compound; symmetry; theory; result
PtSeS; R3̄m; r2SCAN+rVV10; "conduction-band effective mass parallel to the ab plane 0.33 m₀; m_e*[001] 0.34 m₀"
InAl₂Cl₈; C2/m; r2SCAN+rVV10; "electron effective mass along a 8.4 m₀; electron effective mass along b 39 m₀"
Sr₄Se₃S; P4/mmm; r2SCAN+rVV10; "conduction-band effective mass parallel to the ab plane 0.39 m₀; m_e*[001] 0.42 m₀"
C₄H₃BrO₄; P1̄; r2SCAN+rVV10; "electron m* at 2° relative to [11̄1] 4.3 m₀; electron m* at 17° relative to [11̄1̄] 8.8 m₀; electron m* at 20° relative to [111̄] 19 m₀"
MnCr₂TiSe₆; R3; DFT (r2SCAN); "conduction-band effective mass parallel to the ab plane 2.2 m₀; m_e*[001] 1.7 m₀"
Cs₄CdSb₂; R3̄m; r2SCAN+rVV10; "conduction-band effective mass parallel to the ab plane 0.30 m₀; m_e*[001] 0.26 m₀"
Rb₃NaAg₂H₆; P3̄m1; DFT (r2SCAN); "conduction-band effective mass parallel to the ab plane 0.80 m₀; m_e*[001] 2.4 m₀"
Sr₃MgBr₈; C222; r2SCAN+rVV10; "m_e*[001] 0.38 m₀; electron effective mass along b 0.46 m₀; electron effective mass along a 0.46 m₀"
NpO(SO₄); C2/c; DFT (r2SCAN); "m_e*[001] 0.95 m₀; electron effective mass m* parallel to the reciprocal axis a* 16 m₀"
Li₄Mn₃FeO₈; R3̄m; r2SCAN+U; "conduction-band effective mass parallel to the ab plane 3.2 m₀; m_e*[001] 3.9 m₀"
TlAuI6; P-1; r2SCAN+rVV10; "electron m* at 20° relative to [11̄1] 0.27 m₀; electron m* at 4° relative to [101̄] 0.53 m₀; electron m* at 30° relative to [111] 3.7 m₀"
C17H20O; Cc; r2SCAN+rVV10; "electron effective mass along a direction 2° from [001] 7.3 m₀; electron effective mass along b 10 m₀"
KH₃PO₃F; P2₁/c; DFT (r2SCAN); "m_e* at 18° from the ab-plane normal 1.0 m₀; electron effective mass along b 4.9 m₀; effective mass of electrons at an angle of 18° to the crystallographic a axis 5.3 m₀"
ScInF₆; R3̄; DFT (r2SCAN); "conduction-band effective mass parallel to the ab plane 0.74 m₀; m_e*[001] 0.70 m₀"
CrMn2Si6; C222; DFT (r2SCAN); "m_e*[001] 1.5 m₀; electron effective mass along b 2.2 m₀; electron effective mass along a 3.1 m₀"
Tl₃NpPu₂Te₆; C2/m; r2SCAN+rVV10; "electron m* at 11° relative to [101̄] 9.0 m₀; electron effective mass along b 12 m₀; electron m* at 6° relative to [101] 25 m₀"